Calculated properties

polar orthorhombic ZrO<sub>2</sub> doped with 6.25% Si (cation-site basis), dopant-ordered by filling adjacent cation planes perpendicular to the Pca2_1 c axis in turn (stress-free, Zr30Si2O64 cell, uniform polarization reversal through the tetragonal structure) was studied in r2SCAN+rVV10 (remark: not checked against measurements), where its energy of the switched state relative to the initial state, with the dopant sites unchanged equals -19.8 meV per formula unit and its P<sub>s</sub> = ΔP/2 along the c axis equals 44.6 μC cm⁻². Within r2SCAN+rVV10, polar orthorhombic (Pca21) Hf0.25Zr0.75O2 with uncompensated vacancies on 4.69% of the O sites (stress-free, one quasi-random Zr24Hf8O61 cell, uniform polarization reversal with the polar and spacer layers swapping roles) (remark: not checked against measurements; an electronic state is unsure; a structure wasn't relaxed in its final electronic state) is found to have an energy of the switched state relative to the initial state, with the dopant sites unchanged of 22.7 meV per formula unit. the polar Pca2₁ phase of Hf<sub>0.5</sub>Zr<sub>0.5</sub>O<sub>2</sub> with 6.25 cat.% Sc and 6.25 cat.% Ta (stress-free, one quasi-random Hf14Zr14Sc2Ta2O64 cell, uniform polarization reversal with the polar and spacer layers swapping roles) was studied in DFT-LDA (remark: not checked against measurements), where its energy of the switched state relative to the initial state, with the dopant sites unchanged equals 0.7 meV per formula unit and its P<sub>s</sub> = ΔP/2 along the c axis equals 57.0 μC cm⁻². Within DFT-LDA, La-doped polar orthorhombic Hf<sub>0.5</sub>Zr<sub>0.5</sub>O<sub>2</sub> (Pca2₁) with La on 6.25% of cation sites and charge-compensating vacancies on 1.56% of O sites ((111) film at 0% biaxial strain, one quasi-random Hf15Zr15La2O63 cell, uniform polarization reversal with the polar and spacer layers swapping roles) (remark: not checked against measurements) is found to have an energy of the switched state relative to the initial state, with the dopant sites unchanged of 29.4 meV per formula unit and a P<sub>s</sub> = ΔP/2 along the c axis of 49.3 μC cm⁻². Within DFT (PBEsol), the polar Pca2₁ phase of HfO<sub>2</sub> with 6.25 cat.% Ca and 6.25 cat.% Mo (stress-free, one quasi-random Hf28Ca2Mo2O64 cell, uniform polarization reversal with the polar and spacer layers swapping roles) (remark: not checked against measurements) is found to have an energy of the switched state relative to the initial state, with the dopant sites unchanged of -3.7 meV per formula unit and a P<sub>s</sub> = ΔP/2 along the c axis of 53.9 μC cm⁻². Within DFT (PBEsol), the polar Pca2₁ phase of ZrO<sub>2</sub> with 6.25 cat.% Ga and 6.25 cat.% Ta (stress-free, one quasi-random Zr28Ga2Ta2O64 cell, uniform polarization reversal with the polar and spacer layers swapping roles) (remark: not checked against measurements) is found to have an energy of the switched state relative to the initial state, with the dopant sites unchanged of 8.1 meV per formula unit and a P<sub>s</sub> = ΔP/2 along the c axis of 49.3 μC cm⁻². the polar Pca2₁ phase of Hf<sub>0.5</sub>Zr<sub>0.5</sub>O<sub>2</sub> with 12.5 cat.% In and 12.5 cat.% Nb (stress-free, one quasi-random Hf12Zr12In4Nb4O64 cell, uniform polarization reversal with the polar and spacer layers swapping roles) was studied in DFT (PBEsol) (remark: not checked against measurements), where its energy of the switched state relative to the initial state, with the dopant sites unchanged equals -0.5 meV per formula unit and its P<sub>s</sub> = ΔP/2 along the c axis equals 53.7 μC cm⁻². Within DFT (r2SCAN), polar orthorhombic (Pca21) Hf0.5Zr0.5O2 with Ge on 6.25% of the cation sites and uncompensated vacancies on 1.56% of the O sites (stress-free, one quasi-random Hf15Zr15Ge2O63 cell, uniform polarization reversal with the polar and spacer layers swapping roles) (remark: not checked against measurements) is found to have an energy of the switched state relative to the initial state, with the dopant sites unchanged of 16.5 meV per formula unit and a P<sub>s</sub> = ΔP/2 along the c axis of 42.5 μC cm⁻². polar orthorhombic (Pca21) Hf0.25Zr0.75O2 with uncompensated vacancies on 6.25% of the O sites (stress-free, one quasi-random Zr24Hf8O60 cell, uniform polarization reversal with the polar and spacer layers swapping roles) was studied in DFT (r2SCAN) (remark: not checked against measurements; an electronic state is unsure), where its energy of the switched state relative to the initial state, with the dopant sites unchanged equals 17.3 meV per formula unit. Pca2₁ HfO<sub>2</sub> with 6.25% Si on the cation sites ((001) film at +1% biaxial strain, one quasi-random Hf30Si2O64 cell, uniform polarization reversal with the polar and spacer layers swapping roles) was studied in r2SCAN+rVV10 (remark: not checked against measurements; the polar phase is strongly distorted), where its energy of the switched state relative to the initial state, with the dopant sites unchanged equals 1.1 meV per formula unit and its P<sub>s</sub> = ΔP/2 along the c axis equals 35.2 μC cm⁻². antimony-doped wurtzite GaN (8.33% of cation sites) (stress-free, one quasi-random Ga44Sb4N48 cell, uniform polarization reversal through the layered hexagonal structure) was studied in DFT-LDA (remark: not checked against measurements), where its energy of the switched state relative to the initial state, with the dopant sites unchanged equals 3.4 meV per formula unit and its P<sub>s</sub> = ΔP/2 along the c axis equals 133.4 μC cm⁻². Pca2₁ HfO<sub>2</sub> with 9.38% Ce on the cation sites (stress-free, one quasi-random Hf29Ce3O64 cell, uniform polarization reversal with the polar and spacer layers swapping roles) was studied in DFT-LDA (remark: not checked against measurements), where its energy of the switched state relative to the initial state, with the dopant sites unchanged equals -0.1 meV per formula unit and its P<sub>s</sub> = ΔP/2 along the c axis equals 52.1 μC cm⁻². Within DFT (PBEsol), polar orthorhombic (Pca21) Hf0.5Zr0.5O2 with Sc on 6.25% of the cation sites and compensating vacancies on 1.56% of the O sites ((001) film at +1% biaxial strain, one quasi-random Hf15Zr15Sc2O63 cell, uniform polarization reversal through the tetragonal structure) (remark: not checked against measurements) is found to have an energy of the switched state relative to the initial state, with the dopant sites unchanged of 5.9 meV per formula unit and a P<sub>s</sub> = ΔP/2 along the c axis of 47.6 μC cm⁻². Within DFT (r2SCAN), Hf<sub>0.5</sub>Zr<sub>0.5</sub>O<sub>2</sub> in the polar orthorhombic Pca2_1 structure with La replacing 3.12% and Ga replacing 3.12% of the cations, charge-balanced by vacancies on 1.56% of the O sites (stress-free, one quasi-random Hf15Zr15LaGaO63 cell, uniform polarization reversal with the polar and spacer layers swapping roles) (remark: not checked against measurements) is found to have an energy of the switched state relative to the initial state, with the dopant sites unchanged of 14.6 meV per formula unit and a P<sub>s</sub> = ΔP/2 along the c axis of 45.6 μC cm⁻². Pca2₁ Hf<sub>0.5</sub>Zr<sub>0.5</sub>O<sub>2</sub> with 12.5% Ti on the cation sites (stress-free, one quasi-random Hf14Zr14Ti4O64 cell, uniform polarization reversal through the tetragonal structure) was studied in DFT (r2SCAN) (remark: not checked against measurements; the tetragonal structure is distorted), where its energy of the switched state relative to the initial state, with the dopant sites unchanged equals 4.6 meV per formula unit and its P<sub>s</sub> = ΔP/2 along the c axis equals 49.4 μC cm⁻². Within DFT-LDA, Pca2₁ Hf<sub>0.5</sub>Zr<sub>0.5</sub>O<sub>2</sub> with 6.25% Ce on the cation sites (stress-free, one quasi-random Hf15Zr15Ce2O64 cell, uniform polarization reversal with the polar and spacer layers swapping roles) (remark: not checked against measurements) is found to have an energy of the switched state relative to the initial state, with the dopant sites unchanged of -0.3 meV per formula unit and a P<sub>s</sub> = ΔP/2 along the c axis of 53.8 μC cm⁻². Pca2₁ Hf<sub>0.5</sub>Zr<sub>0.5</sub>O<sub>2</sub> with 6.25% Si on the cation sites ((111) film at -1% biaxial strain, one quasi-random Hf15Zr15Si2O64 cell, uniform polarization reversal through the tetragonal structure) was studied in r2SCAN+rVV10 (remark: not checked against measurements; the tetragonal structure is distorted), where its energy of the switched state relative to the initial state, with the dopant sites unchanged equals 11.4 meV per formula unit, its P<sub>s</sub> = ΔP/2 along the c axis equals 41.7 μC cm⁻² and its out-of-plane spontaneous polarization equals 24.7 μC cm⁻². the polar Pca2₁ phase of ZrO<sub>2</sub> with 6.25 cat.% Lu and 6.25 cat.% Nb (stress-free, one quasi-random Zr28Lu2Nb2O64 cell, uniform polarization reversal with the polar and spacer layers swapping roles) was studied in DFT-LDA (remark: not checked against measurements), where its energy of the switched state relative to the initial state, with the dopant sites unchanged equals -0.8 meV per formula unit and its P<sub>s</sub> = ΔP/2 along the c axis equals 56.7 μC cm⁻². Within DFT-LDA, polar orthorhombic (Pca21) HfO2 with Gd on 6.25% of the cation sites and Nb on 6.25% of the cation sites (stress-free, one quasi-random Hf28Gd2Nb2O64 cell, uniform polarization reversal through the tetragonal structure) (remark: not checked against measurements) is found to have an energy of the switched state relative to the initial state, with the dopant sites unchanged of -3.5 meV per formula unit and a P<sub>s</sub> = ΔP/2 along the c axis of 56.4 μC cm⁻². Within DFT-LDA, polar orthorhombic (Pca21) HfO2 with Zr on 50% of the cation sites, with the dopants filling adjacent cation planes in turn, normal to the polar phase's c axis (stress-free, Hf16Zr16O64 cell, uniform polarization reversal with the polar and spacer layers swapping roles) (remark: not checked against measurements) is found to have an energy of the switched state relative to the initial state, with the dopant sites unchanged of 0.0 meV per formula unit and a P<sub>s</sub> = ΔP/2 along the c axis of 56.6 μC cm⁻². ZrO<sub>2</sub> in the polar orthorhombic Pca2_1 structure with Gd replacing 6.25% and Ge replacing 3.12% of the cations, charge-balanced by vacancies on 1.56% of the O sites (stress-free, one quasi-random Zr29Gd2GeO63 cell, uniform polarization reversal through the tetragonal structure) was studied in DFT (PBEsol) (remark: not checked against measurements), where its energy of the switched state relative to the initial state, with the dopant sites unchanged equals 21.7 meV per formula unit and its P<sub>s</sub> = ΔP/2 along the c axis equals 45.0 μC cm⁻². Within DFT-LDA, Hf<sub>0.5</sub>Zr<sub>0.5</sub>O<sub>2</sub> in the polar orthorhombic Pca2_1 structure with Gd replacing 3.12% and Sc replacing 3.12% of the cations, charge-balanced by vacancies on 1.56% of the O sites (stress-free, one quasi-random Hf15Zr15GdScO63 cell, uniform polarization reversal with the polar and spacer layers swapping roles) (remark: not checked against measurements) is found to have an energy of the switched state relative to the initial state, with the dopant sites unchanged of 13.2 meV per formula unit and a P<sub>s</sub> = ΔP/2 along the c axis of 51.1 μC cm⁻². Within DFT (PBEsol), In-doped polar orthorhombic HfO<sub>2</sub> (Pca2₁) with In on 6.25% of cation sites and charge-compensating vacancies on 1.56% of O sites (stress-free, one quasi-random Hf30In2O63 cell, uniform polarization reversal with the polar and spacer layers swapping roles) (remark: not checked against measurements) is found to have an energy of the switched state relative to the initial state, with the dopant sites unchanged of 9.0 meV per formula unit and a P<sub>s</sub> = ΔP/2 along the c axis of 50.6 μC cm⁻². polar orthorhombic Hf<sub>0.5</sub>Zr<sub>0.5</sub>O<sub>2</sub> (space group Pca2_1) with 3.12% of the cations replaced by Gd and 1.56% of the anions replaced by F (stress-free, one quasi-random Zr16Hf15GdO63F cell, uniform polarization reversal with the polar and spacer layers swapping roles) was studied in DFT-LDA (remark: not checked against measurements), where its energy of the switched state relative to the initial state, with the dopant sites unchanged equals 16.3 meV per formula unit and its P<sub>s</sub> = ΔP/2 along the c axis equals 55.0 μC cm⁻².